DFT results

## ZrO2 in P21/c, Sn migration by the vacancy mechanism, monoclinic, on Zr's site, paired with a vacancy of Zr, charge -4
HSE06 results
migration barrier (along [0 0 1]): 2.41 eV
top of the highest hop in which the guest moves: 2.41 eV

## InP, S migration by the vacancy mechanism, zinc-blende, on P's site, paired with a vacancy of P, charge +2
HSE06 results
remark: The guest and the vacancy have formal charges of one sign, so they may repel, and be kept together only by the definition; this method missed its lab check
migration barrier (in all three dimensions): 2.39 eV

## 4H-SiC, vacancy-assisted diffusion of substitutional N on C sites, charge state -1
RPA+ on r2SCAN's orbitals results
remark: this method missed its lab check
migration barrier (within the (0 0 1) plane): 3.86 eV

## fcc Cu, diffusion of interstitial F
r2SCAN results
migration barrier (in all three dimensions): 0.20 eV

## NiCu3 in Pm-3m, Cu migration by the vacancy mechanism, path: the easiest
r2SCAN on a learned potential's paths results
migration barrier: 0.82 eV

## wurtzite GaN, diffusion of interstitial Li, charge state +1
RPA+ on HSE06's orbitals results
remark: this method missed its lab check
migration barrier (along [0 0 1]): 1.20 eV

## YOF in R-3m, Hf migration by the interstitial mechanism, rhombohedral, charge +4
r2SCAN results
remark: r2SCAN's barrier changed by +0.34 eV from the smaller supercell to the larger, so it may not be converged in the cell's size; In r2SCAN the search met a form with two or more host atoms on other elements' sites, 3.1 eV under the path's top; The lowest form's or the saddle's largest moves, in the smaller cell and then in HSE06, add up to over 0.8 Å, so HSE06's value is less sure
migration barrier (within the (0 0 1) plane): 3.50 eV
upper bound on the migration barrier (in all three dimensions): 4.56 eV

## zincblende BN, diffusion of interstitial Au, charge state +1
CCSD(T) embedded in RPA+ results
remark: HSE06's own value at that k-point differs by 0.58 eV from that with the cell's usual sampling, so the defect's levels disperse or its state differs; this method missed its lab check
migration barrier (in all three dimensions): 3.39 eV

## NaH, H migration by the vacancy mechanism, rock-salt, charge +1
RPA+ on r2SCAN's orbitals results
migration barrier (one hop, over the shortest distance, 3.39 Å): 0.50 eV

## AlN, O migration by the interstitial mechanism, wurtzite, charge -2
CCSD(T) embedded in RPA+ results
remark: this method missed its lab check
migration barrier (within the (0 0 1) plane): 1.26 eV

## LiTaO3 in R3c, Zn migration by the interstitial mechanism, rhombohedral, charge +2
HSE06 results
migration barrier (within the (0 0 1) plane): 1.90 eV

## CaYCuTe2S in Cmcm, No. 63, Cu vacancy migration, ion charge: 1, path: the easiest
r2SCAN on a learned potential's paths results
migration barrier: 0.63 eV